Relaxed structures from a DFT study of Cu on In's site at the In core of the 30° Shockley partial in InP (F-43m)

They can include metastable forms and reference structures, such as a clean host or a free molecule. Learned potentials proposed many of the starting structures, and made any amorphous part.

The defect in the perfect supercell (CuIn287P288, net moment 2 μB), relaxed in r2SCAN:
576
Lattice="21.7031 -20.4618 0 21.7031 20.4618 0 0 0 16.707" pbc="T T T"
P 21.702 -17.905 0.001
In 24.114 -17.05 0
P 16.881 -14.499 0.001
P 24.12 -14.491 -0.001
In 19.292 -13.643 0
P 12.058 -11.087 0.002
P 19.295 -11.084 0
In 14.469 -10.233 0.001
In 21.707 -10.229 -0.001
P 14.469 -7.674 0.001
In 9.643 -6.822 0.001
In 16.881 -6.82 0
P 9.643 -4.263 0.001
P 16.88 -4.261 -0.001
P 38.572 -4.27 0.006
In 4.818 -3.41 0.001
In 12.055 -3.409 0
In 19.291 -3.407 -0.001
P 4.821 -0.852 0.001
P 26.527 -0.853 -0.001
P 40.989 -0.857 0.004
P 12.055 -0.85 -0.001
P 19.29 -0.848 -0.001
In 7.232 0.004 0
In 14.467 0.005 -0.001
In 21.703 0.002 -0.001
In 28.941 -0.005 -0.002
In 36.169 -0.015 0.001
P 36.172 2.547 0.001
P 7.235 2.563 -0.001
P 21.701 2.56 0
P 28.938 2.554 0.001
In 24.113 3.411 0.001
In 31.352 3.399 0.001
In 38.582 3.403 0.001
P 24.112 5.969 0.001
P 31.35 5.96 0.002
In 19.287 6.83 -0.001
In 26.524 6.819 0.002
In 33.761 6.816 0.002
P 19.282 9.385 0
P 26.523 9.378 0.002
In 21.693 10.233 0.001
In 28.935 10.228 0.002
P 21.687 12.79 0
P 28.933 12.787 0.002
In 16.795 13.631 -0.001
In 24.101 13.64 0.002
P 24.108 16.199 0.003
In 19.278 17.046 0.004
In 21.698 20.46 0.002
In 35.002 -6.834 2.047
In 20.498 -17.051 2.09
P 20.501 -14.492 2.088
P 27.734 -14.492 2.087
In 15.675 -13.645 2.089
In 22.913 -13.638 2.087
P 15.676 -11.085 2.089
P 22.917 -11.08 2.086
P 30.148 -11.079 2.084
In 10.851 -10.234 2.09
In 18.088 -10.231 2.088
In 25.33 -10.227 2.084
In 32.56 -10.218 2.08
P 10.85 -7.675 2.09
P 18.089 -7.672 2.088
P 25.346 -7.669 2.078
P 32.573 -7.665 2.08
In 13.262 -6.821 2.089
In 20.502 -6.818 2.087
In 27.768 -6.82 2.069
P 6.025 -4.264 2.09
P 13.261 -4.262 2.088
P 20.498 -4.26 2.087
P 27.742 -4.263 2.083
P 34.967 -4.27 2.095
In 8.436 -3.41 2.089
In 15.673 -3.408 2.088
In 22.911 -3.409 2.086
In 30.157 -3.419 2.08
In 37.372 -3.414 2.093
P 1.202 -0.853 2.09
P 8.438 -0.851 2.088
P 22.909 -0.851 2.088
P 30.147 -0.86 2.086
P 37.377 -0.854 2.093
P 15.672 -0.849 2.087
In 3.613 0 2.089
In 10.849 0.004 2.087
In 18.084 0.007 2.087
In 25.322 0 2.088
In 32.565 -0.026 2.08
In 39.786 -0.002 2.093
P 32.559 2.538 2.085
P 3.616 2.558 2.088
P 10.85 2.563 2.086
P 18.081 2.566 2.086
P 25.319 2.558 2.089
P 39.79 2.557 2.091
In 6.028 3.413 2.088
In 13.261 3.421 2.085
In 20.495 3.415 2.088
In 27.732 3.408 2.089
In 34.967 3.402 2.09
P 13.259 5.98 2.082
P 20.493 5.972 2.088
P 27.731 5.966 2.09
P 34.967 5.962 2.089
In 8.442 6.827 2.087
In 22.905 6.823 2.09
In 30.144 6.815 2.09
In 15.663 6.852 2.075
P 15.654 9.415 2.062
P 22.903 9.38 2.09
P 30.142 9.374 2.091
In 18.072 10.241 2.087
In 25.315 10.23 2.091
P 18.057 12.795 2.078
P 25.311 12.789 2.09
In 20.472 13.642 2.084
In 27.725 13.639 2.09
P 20.489 16.199 2.092
In 22.901 17.05 2.091
P 21.703 -17.904 4.178
In 24.114 -17.051 4.177
P 16.882 -14.493 4.178
P 24.116 -14.493 4.176
In 19.294 -13.64 4.177
In 26.527 -13.639 4.175
P 12.058 -11.087 4.178
P 19.296 -11.081 4.176
P 26.529 -11.082 4.174
In 14.47 -10.232 4.178
In 21.709 -10.228 4.174
In 28.942 -10.229 4.172
P 14.47 -7.673 4.177
P 21.714 -7.67 4.172
P 28.947 -7.672 4.17
In 9.641 -6.823 4.179
In 16.883 -6.819 4.177
In 24.13 -6.82 4.168
In 31.361 -6.821 4.164
P 9.642 -4.264 4.178
P 16.88 -4.26 4.176
P 24.12 -4.262 4.173
P 31.352 -4.264 4.176
P 38.581 -4.263 4.182
In 4.817 -3.412 4.178
In 12.054 -3.409 4.177
In 19.292 -3.406 4.176
In 26.533 -3.413 4.172
In 33.765 -3.416 4.178
P 4.82 -0.854 4.178
P 12.055 -0.851 4.176
P 26.529 -0.854 4.175
P 33.763 -0.857 4.18
P 40.993 -0.853 4.18
P 19.289 -0.847 4.176
In -0.003 0 4.179
In 7.231 0 4.177
In 14.466 0.005 4.175
In 21.703 0.003 4.177
In 28.943 -0.005 4.175
In 36.173 -0.003 4.18
P 7.233 2.558 4.176
P 14.465 2.564 4.173
P 21.7 2.561 4.177
P 28.939 2.553 4.177
P 36.173 2.556 4.18
In 9.644 3.413 4.176
In 16.874 3.425 4.171
In 24.113 3.411 4.178
In 31.354 3.398 4.175
In 38.584 3.41 4.179
P 9.645 5.97 4.175
P 16.869 5.985 4.166
P 24.111 5.97 4.179
P 31.352 5.958 4.177
In 12.055 6.828 4.174
In 19.285 6.827 4.175
In 26.524 6.819 4.179
In 33.762 6.816 4.178
P 12.057 9.383 4.171
P 19.283 9.384 4.175
P 26.522 9.378 4.18
In 14.468 10.241 4.172
In 21.694 10.234 4.177
In 28.935 10.226 4.18
P 14.464 12.794 4.174
P 21.687 12.791 4.175
P 28.931 12.786 4.18
In 16.873 13.639 4.182
In 24.101 13.64 4.178
P 24.108 16.198 4.179
In 19.286 17.051 4.182
In 20.497 -17.052 6.267
P 20.498 -14.493 6.266
P 27.731 -14.494 6.264
In 15.676 -13.641 6.267
In 22.91 -13.64 6.265
P 15.678 -11.083 6.266
P 22.911 -11.082 6.264
P 30.144 -11.083 6.262
In 18.09 -10.229 6.265
In 25.324 -10.23 6.263
P 10.85 -7.676 6.267
P 18.093 -7.671 6.264
P 25.326 -7.673 6.261
P 32.554 -7.672 6.258
In 13.262 -6.821 6.266
In 20.507 -6.818 6.263
In 27.738 -6.821 6.259
In 34.965 -6.82 6.266
P 6.023 -4.265 6.268
P 13.261 -4.262 6.265
P 20.5 -4.26 6.264
P 27.735 -4.263 6.263
P 34.965 -4.263 6.271
In 8.435 -3.412 6.266
In 15.673 -3.407 6.264
In 22.914 -3.41 6.263
In 30.147 -3.413 6.264
In 37.376 -3.414 6.271
P 1.203 -0.853 6.268
P 8.436 -0.854 6.266
P 22.91 -0.852 6.264
P 30.145 -0.855 6.266
P 37.377 -0.854 6.269
P 15.672 -0.848 6.264
In 3.614 -0.001 6.266
In 10.848 0.001 6.265
In 18.082 0.01 6.264
In 25.324 -0.002 6.265
In 32.558 -0.006 6.27
In 39.787 -0.001 6.268
P 3.616 2.557 6.266
P 10.849 2.558 6.264
P 18.078 2.57 6.263
P 25.321 2.556 6.266
P 32.558 2.552 6.269
P 39.789 2.557 6.267
In 6.027 3.411 6.265
In 13.259 3.414 6.263
In 20.493 3.416 6.265
In 27.734 3.406 6.267
In 34.968 3.407 6.268
P 13.26 5.971 6.262
P 20.49 5.974 6.266
P 27.732 5.965 6.267
P 34.968 5.966 6.268
In 8.44 6.823 6.263
In 15.67 6.827 6.263
In 22.903 6.824 6.267
In 30.146 6.81 6.268
P 15.669 9.382 6.262
P 22.9 9.382 6.268
P 30.143 9.371 6.268
In 10.853 10.233 6.26
In 18.08 10.234 6.267
In 25.313 10.231 6.268
In 32.554 10.227 6.267
P 18.08 12.791 6.273
P 25.306 12.789 6.27
In 20.489 13.641 6.271
In 27.721 13.638 6.268
P 20.493 16.199 6.27
In 22.903 17.051 6.269
P 28.941 -7.674 8.349
In 31.354 -6.823 8.349
In 12.055 6.826 8.35
P 12.056 9.38 8.349
P 21.702 -17.905 8.355
In 24.113 -17.052 8.354
P 16.882 -14.495 8.355
P 24.114 -14.494 8.353
In 19.293 -13.641 8.355
In 26.526 -13.641 8.352
P 12.058 -11.087 8.356
P 19.295 -11.082 8.354
P 26.527 -11.083 8.351
In 14.47 -10.232 8.355
In 21.708 -10.229 8.353
In 28.939 -10.23 8.35
P 14.471 -7.673 8.354
P 21.712 -7.671 8.354
In 9.641 -6.823 8.355
In 16.883 -6.819 8.353
In 24.127 -6.82 8.355
P 9.642 -4.264 8.355
P 16.88 -4.261 8.353
P 24.119 -4.262 8.353
P 31.35 -4.265 8.352
P 38.578 -4.265 8.36
In 4.816 -3.413 8.356
In 12.054 -3.41 8.354
In 19.292 -3.406 8.352
In 26.532 -3.413 8.354
In 33.764 -3.421 8.364
P 4.819 -0.855 8.356
P 12.054 -0.852 8.354
P 26.529 -0.855 8.354
P 33.763 -0.861 8.359
P 40.992 -0.854 8.357
P 19.289 -0.847 8.352
In 7.23 -0.001 8.354
In 14.466 0.004 8.353
In 21.703 0.002 8.352
In 28.942 -0.006 8.357
In 36.172 -0.005 8.358
P 7.232 2.557 8.353
P 14.465 2.562 8.352
P 21.7 2.56 8.353
P 28.939 2.553 8.357
P 36.173 2.554 8.357
In 9.643 3.412 8.352
In 16.874 3.423 8.356
In 24.113 3.411 8.353
In 31.354 3.396 8.362
In 38.583 3.409 8.356
P 9.644 5.968 8.351
P 16.87 5.982 8.359
P 24.111 5.969 8.354
P 31.352 5.957 8.359
In 19.284 6.827 8.356
In 26.524 6.819 8.355
In 33.762 6.815 8.357
P 19.282 9.384 8.36
P 26.522 9.377 8.355
In 14.466 10.238 8.352
In 21.693 10.234 8.359
In 28.935 10.226 8.355
P 14.46 12.791 8.36
P 21.682 12.791 8.369
P 28.932 12.785 8.355
In 16.869 13.638 8.363
In 24.097 13.64 8.362
P 24.106 16.198 8.359
In 19.283 17.049 8.358
In 21.699 20.461 8.356
In 20.496 -17.053 10.444
P 20.499 -14.494 10.443
P 27.731 -14.494 10.441
In 15.675 -13.646 10.444
In 22.911 -13.64 10.442
P 15.676 -11.086 10.444
P 22.914 -11.082 10.442
P 30.143 -11.083 10.438
In 10.851 -10.234 10.444
In 18.088 -10.231 10.442
In 25.328 -10.228 10.441
In 32.555 -10.224 10.437
P 10.85 -7.675 10.443
P 18.089 -7.673 10.442
P 25.339 -7.671 10.445
P 32.558 -7.671 10.432
In 13.262 -6.821 10.442
In 20.502 -6.819 10.441
In 27.758 -6.821 10.449
P 6.024 -4.265 10.444
P 13.261 -4.262 10.442
P 20.498 -4.26 10.441
P 27.739 -4.264 10.443
P 34.962 -4.28 10.448
In 8.436 -3.411 10.443
In 15.673 -3.408 10.441
In 22.911 -3.409 10.441
In 30.155 -3.42 10.448
In 37.366 -3.42 10.45
P 1.199 -0.855 10.445
P 8.437 -0.852 10.443
P 22.909 -0.851 10.441
P 30.147 -0.861 10.446
P 37.375 -0.859 10.446
P 15.672 -0.849 10.441
In 3.611 -0.002 10.444
In 10.848 0.003 10.442
In 18.084 0.006 10.441
In 25.322 -0.001 10.442
In 39.783 -0.005 10.445
P 3.614 2.556 10.443
P 10.849 2.561 10.441
P 18.081 2.565 10.442
P 25.319 2.557 10.442
P 39.788 2.555 10.444
In 6.026 3.411 10.441
In 13.26 3.417 10.441
In 20.495 3.414 10.442
In 27.732 3.407 10.444
In 34.966 3.4 10.447
P 13.259 5.975 10.44
P 20.493 5.972 10.443
P 27.731 5.966 10.444
P 34.967 5.96 10.446
In 8.439 6.824 10.438
In 22.905 6.822 10.443
In 30.144 6.814 10.444
P 22.903 9.38 10.445
P 30.143 9.374 10.444
In 18.07 10.24 10.447
In 25.315 10.23 10.445
P 25.311 12.788 10.447
In 27.724 13.638 10.445
P 20.483 16.197 10.45
In 22.897 17.048 10.447
In 34.985 -6.847 10.484
In 32.566 -0.033 10.46
P 32.56 2.534 10.452
In 15.664 6.845 10.45
P 15.655 9.406 10.458
P 18.04 12.795 10.474
In 20.461 13.64 10.46
P 21.701 -17.907 12.532
In 24.113 -17.052 12.531
P 16.88 -14.501 12.533
P 24.118 -14.493 12.531
In 19.292 -13.644 12.531
In 26.531 -13.638 12.53
P 12.058 -11.087 12.532
P 19.294 -11.085 12.531
P 26.535 -11.08 12.53
In 14.469 -10.233 12.531
In 21.706 -10.23 12.53
In 28.949 -10.223 12.53
P 14.469 -7.674 12.531
P 21.71 -7.672 12.53
P 28.979 -7.668 12.537
In 9.642 -6.822 12.532
In 16.882 -6.82 12.53
In 24.125 -6.82 12.529
P 9.643 -4.263 12.531
P 16.88 -4.261 12.53
P 24.118 -4.262 12.529
P 31.36 -4.276 12.532
P 38.561 -4.274 12.541
In 4.817 -3.411 12.533
In 12.055 -3.409 12.53
In 19.291 -3.407 12.529
In 26.532 -3.412 12.531
P 4.82 -0.853 12.532
P 12.055 -0.85 12.53
P 26.527 -0.854 12.53
P 33.77 -0.908 12.549
P 40.986 -0.861 12.534
P 19.29 -0.848 12.53
In 7.231 0.002 12.531
In 14.467 0.005 12.53
In 21.703 0.002 12.53
In 28.941 -0.006 12.533
In 36.166 -0.02 12.539
P 36.17 2.542 12.536
P 7.234 2.561 12.53
P 14.466 2.564 12.529
P 21.701 2.56 12.53
P 28.938 2.553 12.532
In 9.645 3.417 12.529
In 16.875 3.423 12.531
In 24.113 3.411 12.531
In 31.352 3.399 12.534
In 38.581 3.401 12.533
P 9.647 5.975 12.527
P 16.872 5.983 12.533
P 24.112 5.969 12.531
P 31.35 5.959 12.533
In 12.057 6.834 12.528
In 19.286 6.829 12.531
In 26.524 6.819 12.532
In 33.76 6.815 12.532
P 12.058 9.391 12.525
P 19.282 9.385 12.534
P 26.523 9.377 12.533
In 21.693 10.232 12.534
In 28.935 10.227 12.532
In 14.446 10.314 12.539
P 21.685 12.79 12.539
P 28.933 12.786 12.532
In 24.099 13.64 12.535
P 24.107 16.198 12.534
In 19.271 17.041 12.538
In 21.695 20.457 12.534
In 31.418 -6.838 12.566
In 33.798 -3.492 12.587
In 16.774 13.627 12.562
P 14.321 12.869 12.683
In 20.49 -17.062 14.62
P 20.496 -14.501 14.619
P 27.747 -14.479 14.617
In 15.675 -13.645 14.62
In 22.909 -13.643 14.618
P 15.676 -11.086 14.62
P 22.913 -11.084 14.618
P 30.179 -11.05 14.614
In 10.851 -10.234 14.62
In 18.088 -10.231 14.619
In 25.327 -10.229 14.617
In 32.596 -10.151 14.607
P 10.85 -7.675 14.62
P 18.089 -7.673 14.618
P 25.336 -7.671 14.617
P 32.783 -7.588 14.595
Cu 35.007 -6.851 14.623
In 13.262 -6.821 14.619
In 20.502 -6.819 14.618
In 27.755 -6.823 14.616
P 34.961 -4.506 14.634
P 6.025 -4.264 14.62
P 13.262 -4.262 14.619
P 20.498 -4.261 14.618
P 27.739 -4.264 14.617
In 37.314 -3.476 14.631
In 8.437 -3.41 14.62
In 15.673 -3.408 14.618
In 22.911 -3.409 14.617
In 30.158 -3.421 14.617
P 1.203 -0.853 14.621
P 8.438 -0.851 14.619
P 22.908 -0.851 14.618
P 30.147 -0.86 14.619
P 37.358 -0.898 14.624
P 15.672 -0.849 14.618
In 3.615 0.003 14.62
In 10.85 0.004 14.618
In 18.084 0.007 14.618
In 25.321 -0.001 14.618
In 32.564 -0.022 14.621
In 39.77 -0.027 14.623
P 32.558 2.541 14.621
P 39.781 2.538 14.621
P 3.621 2.563 14.619
P 10.851 2.563 14.617
P 18.082 2.566 14.618
P 25.319 2.558 14.619
In 6.034 3.422 14.618
In 13.261 3.42 14.617
In 20.495 3.415 14.618
In 27.732 3.408 14.62
In 34.966 3.401 14.621
P 13.26 5.979 14.616
P 20.493 5.972 14.619
P 27.731 5.966 14.62
P 34.967 5.961 14.621
In 8.458 6.848 14.616
In 22.905 6.822 14.62
In 30.143 6.815 14.621
In 15.665 6.851 14.617
P 15.654 9.411 14.615
P 22.903 9.38 14.621
P 30.143 9.374 14.621
In 18.069 10.243 14.62
In 25.315 10.23 14.621
P 18.048 12.797 14.627
P 25.312 12.788 14.621
In 20.465 13.64 14.623
In 27.725 13.639 14.621
P 20.487 16.198 14.623
In 22.9 17.05 14.622
In 31.442 -6.829 16.649
P 14.347 12.896 16.555
In 26.533 -13.635 16.705
P 26.54 -11.077 16.703
In 28.955 -10.219 16.699
P 21.711 -7.671 16.705
P 28.996 -7.664 16.687
In 24.126 -6.819 16.704
P 24.118 -4.262 16.705
P 31.366 -4.269 16.702
In 33.802 -3.473 16.668
In 26.532 -3.412 16.703
P 33.77 -0.895 16.699
P 14.466 2.565 16.705
In 9.646 3.42 16.705
In 16.876 3.424 16.705
P 9.65 5.98 16.705
P 16.873 5.984 16.702
In 12.059 6.844 16.701
P 12.062 9.403 16.697
In 14.449 10.334 16.683
